[GGA-PBEsol] Au3 Mg1 Pd3 (space group P63/m), (10-11) slab, 7.6 Å thick layer: calculated energy band gap = 0.00 eV
[Hartree-Fock] Ba1 In2 Te4 (space group Cccm), P at the Te position (site 1 of 2), 1 out of 16: net magnetic moment of the simulation cell (spin only) = 1 Bohr magnetons, max. atomic spin moment ms = 0.596 Bohr magnetons
[BEEF-vdW] Mn2 Sb1 Ti1 (space group Fm-3m): DOS near EF (about ±0.2 eV) = 0.689 states/eV per atom, ⟨vF⟩ = 2.165 10⁵ m/s, spin polarisation of the electronic states near the Fermi level = -76.69 %, max. atomic spin moment ms = 0.638 Bohr magnetons
[HISS+SOC] Pd1 Sb1 Sr1 (space group P-6m2): DOS near EF (about ±0.2 eV) = 0.431 states/eV per atom, ⟨vF⟩ = 6.978 10⁵ m/s
[r2SCAN meta-GGA] At1 Cs4 O5 (space group I4), neutral O self-interstitial, cell size N_atoms = 30: largest displacement of a host atom = 0.388 Å
[WC] ScCoFeSi2 (space group I-4m2): DOS near EF (about ±0.4 eV) = 0.622 states/eV per atom
[HSE06 hybrid DFT] Cd2 Mg3 S6 Zn1 (space group P3m1), Ga at the Zn position, 1 out of 4: calculated electronic gap between occupied and empty levels = 0.000 eV
[HSE06 hybrid DFT] Al3 Sc1 Se4 Te2 (space group C2): atomic volume = 24.7 Å³ per atom
[GGA-PBEsol] Pd6Au3In2Sb (space group Immm): formation energy = -0.39 eV/atom
[r²SCAN+SOC] In1 Pd14 Zr1 (space group P4/mmm), neutral Pd monovacancy (site 5 of 5), cell size N_atoms = 32: DOS near EF (about ±0.4 eV) = 0.929 states/eV per atom
[r²SCAN+SOC] Al1 Ta2 (space group I41/amd), neutral N interstitial defect, 24-atom simulation cell, Al-rich chemical potentials (remark: doubtful: it includes the strain energy of another functional's geometry): defect formation energy = -1.56 eV
[r2SCAN meta-GGA] Ga4 Pt2 Y3 (space group C2/m): formation energy = -1.06 eV/atom
[GGA-PBEsol] B1 Ba1 F5 (space group Amm2): electron band mass = 0.54 m0
[GGA-PBEsol] Co1 Cu4 S7 Sn2 (space group C2) (remark: not the ground state): B0 = 81 GPa
[GGA-PBEsol] Au1 C2 Si1 Ta4 (space group P-6m2), (11-20) slab, 6.3 Å thick layer: DOS near EF (about ±0.2 eV) = 0.502 states/eV per atom
[SG4] B2 LaAg, In at the Ag position, 1 out of 16: DOS near EF (about ±0.4 eV) = 1.068 states/eV per atom
[r2SCAN meta-GGA] Cu1 Mg5 Zn4 (space group P4/mmm), neutral Mg monovacancy (site 3 of 3), cell size N_atoms = 40: avg. 1NN radial relaxation around the defect (+ outward, − inward) = -0.126 Å, largest displacement of a host atom = 1.413 Å
[DFT-LDA] ordered Si0.5Ge0.1875Sn0.3125 (space group P1), Pb at the Si position (site 5 of 8), 1 out of 16 (remark: doubtful: it includes the strain energy of another functional's geometry): energy of substitution = 1.01 eV
[HSE06 hybrid DFT] Ir1 Rh3 (space group I4/mmm) (remark: doubtful: it includes the strain energy of another functional's geometry): formation energy = -0.01 eV/atom
[r²SCAN+SOC] tungsten digermanide (WGe2) (space group I4/mmm), (101) slab, 9.2 Å thick layer: surface energy = 1.50 J/m^2
[GGA-PBEsol] Ni1 S1 Te1, freestanding sheet (remark: doubtful): WF = 4.35 eV
[GGA-PBEsol] CrCo5Al4 (space group P4/mmm), (110) surface, 8.0 Å film: WF = 4.89 eV
[evGW0@r²SCAN] K1 Rb1 S1 (space group Pnma), Cs at the Rb position, 1 out of 8: calculated widest DOS gap near the Fermi level EF = 4.120 eV, calculated electronic gap between occupied and empty levels = 4.120 eV
[GGA-PBEsol] K2PtI2Br2 (space group Cmmm): mean nearest-neighbour distance of I = 2.604 Å